## Ga vacancy with added 2 H near the interface of amorphous SiO2 on amorphous InGaZnO4 (model 2), z = 2.4 Å into amorphous InGaZnO₄, with z = 0 at interface 1
HSE06 results
remark: one site in one model; the defect moves or rebonds away from this site; includes a wider rearrangement of the stack; not checked against measurements
total energy gain from adding 2 free H atoms, charge state 0 throughout: 7.98 eV
total energy gain from adding 2 free H atoms, charge state -1 throughout: 9.04 eV
total binding energy with respect to 2 isolated H atoms (positive = stable), Fermi level at the a-InGaZnO₄ conduction band edge: 7.63 eV